First-principles data

HgZn<sub>7</sub>Se<sub>7</sub>Te (space group P3m1) | revPBE0 | calculated band gap: 1.9 eV
NiFe<sub>5</sub>Mn<sub>2</sub> (space group P4mm) | MEAM (force field) | lowest optical phonon at the zone centre (negative if imaginary): 103.5 cm⁻¹
NaLaTi2O6 (space group R3) | DD-r2SCANH | calculated band gap: 4.0 eV
FeRu<sub>2</sub>V<sub>5</sub> (space group I4/mmm) | DFT-PBEsol | formation energy: -0.3 eV per atom
Ge6SnTe8 (space group R-3), +0.75% shear strain between [11-20] and [0001] | r2SCAN+rVV10 | energy relative to the unstrained cell: 0.041 meV/atom | shear stress: 0.063 GPa
Pb3Si3N8 (space group P-6) | GAM | shear modulus (Hill average): 51.94 GPa | Young's modulus (Hill average): 131.6 GPa | elastic constant C11: 154.3 GPa | elastic constant C12: 75.83 GPa | elastic constant C13: 31.03 GPa | elastic constant C33: 268.2 GPa
Mn<sub>3</sub>CrHf<sub>2</sub> (space group R-3m), +2.4% biaxial strain in the (10-10) plane, other dimensions held | DFT-r2SCAN (remark: doubtful) | net magnetic moment: 0.5 μB per atom
Zr<sub>2</sub>N<sub>2</sub>BrI (space group Pmm2) | r2SCAN+D3(BJ) (remark: without LO-TO splitting) | highest zone-center phonon frequency: 648 cm⁻¹
nickel trialuminide (space group Pmmm), +1.6% biaxial strain in the (001) plane | DFT-PBEsol | volume: 14 Å³ per atom
cotunnite (lead chloride), +1.5% shear strain between [010] and [100] | DFT-r2SCAN | mean distance to the nearest neighbour: 2.851 Å | shortest distance from Pb to its first shell of neighbours: 2.830 Å | longest distance from Pb to its first shell of neighbours: 3.135 Å
PoBiBr (space group P3m1), +1% uniaxial strain along [11-20] | optB88-vdW | volume: 37 Å³ per atom
MgHg2Zn3Te6 (space group Pmm2), at 1 GPa | PBEsol+D3 | mean electron effective mass: 0.07 electron masses
Mo<sub>2</sub>V (space group P2<sub>1</sub>/m) | DFT-r2SCAN | volume: 15 Å³ per atom
C34H44 (space group P-1), at 1.5 GPa | r2SCAN+D3(BJ) (remark: doubtful) | mean electron effective mass: 3.21 electron masses
Zn<sub>5</sub>Te<sub>2</sub>SSe<sub>2</sub> (space group P1), P1 order with 61% unlike pairs | Stillinger-Weber (force field) | volume: 24 Å³ per atom
Li3Cu7 (space group C2/m) | DFT-PBEsol | volume: 12 Å³ per atom
RbNaCdTe2 (space group P2/m) | DFT (LDA) (remark: doubtful: it includes the strain energy of another functional's geometry) | energy relative to the I-4m2 order: -7.648 meV/atom
Cu<sub>3</sub>NiCo (space group Imm2), at 5 GPa | DFT-PBEsol | longest distance from Co to its first shell of neighbours: 2.495 Å | change in volume: -2.469 %
In<sub>2</sub>Ag<sub>2</sub>Cu<sub>4</sub>Au (space group C2/m) | DFT-r2SCAN | formation energy: 0.0 eV per atom
Ga<sub>2</sub>Ru<sub>4</sub>MnMg (space group Immm) | PET-OMat-S (machine-learned potential) | bulk modulus: 178 GPa
vanadium ditelluride (space group P6<sub>3</sub>mc), +0.75% biaxial strain in the (0001) plane | DFT-HSE06 (remark: doubtful) | net magnetic moment: 0.5 μB per atom
C12H16CdN2O8 (space group C2/m), at 3 GPa | rVV10 | calculated smallest direct gap: 3.227 eV
Pb<sub>4</sub>S<sub>2</sub>SeTe (space group P3m1) | DFT-PBEsol | hole mass (harmonic mean over directions): 0.487 m_e | elastic constant C11: 48.53 GPa | elastic constant C12: 52.62 GPa | elastic constant C13: 16.87 GPa | elastic constant C33: 25.16 GPa
Ir<sub>3</sub>Nb<sub>3</sub>Ge<sub>2</sub>Si (space group P-62m) | DFT-PBEsol | formation energy: -0.6 eV per atom